Simulation summary

[HSE06 ΔSCF on r2SCAN+rVV10 geometries] amorphous Al2O3 bearing 7.2 OH groups per square nanometer, Al atom (bonded to O and 2 C, and to O of the surface) of intact adsorbed AlMe2(OiPr), coverage 0.90 per nm² (remark: not checked against measurements; one small patch, and a learned potential made the glass; the surface is metastable, as it has a lower form; a bond of the surface opens): E_B(Al 2p3/2) − E_B(Al 2p3/2 of gaseous AlMe2(OiPr), site bonded to O and 2 C) = -0.85 eV
[PBEsol ΔSCF on r2SCAN+rVV10 geometries] bare AlN(10-10), Al atom (in AlCl2; bonded to 2 Cl, and to 2 N and Al of the surface) of reacted AlCl3 (split into AlCl2 (on Al and N) and Cl (on Al)), coverage 1.08 per nm² (remark: its lab check passed, but had no case like this; other products may be lower): Al 2p3/2 CLS relative to the substrate component = 2.20 eV
[PBEsol ΔSCF on r2SCAN+rVV10 geometries] bare NiAl(110), surface Al atom (bonded to 6 Ni and 4 Al, and to Cl of the adsorbate; 0.1 Å below the adsorbate-free surface's top heavy atom; one of 3 alike) beside reacted WCl6 (split into Cl4W (on Al and Ni) and 2 × Cl (on Al and Ni)), coverage 1.08 per nm² (remark: its lab check passed, but had no case like this; other products may be lower): Al 2p3/2 CLS relative to the substrate component = 0.44 eV
[PBEsol ΔSCF on r2SCAN+rVV10 geometries] bare RuAl(110), surface Al atom (bonded to 6 Ru and 4 Al, and to Cl of the adsorbate; level with the adsorbate-free surface's top heavy atom) beside reacted TiCl4 (split into Cl3Ti (on Al and Ru) and Cl (on Al and Ru)), coverage 1.00 per nm² (remark: its lab check passed, but had no case like this; other products may be lower): Al 2p3/2 CLS relative to the substrate component = 0.77 eV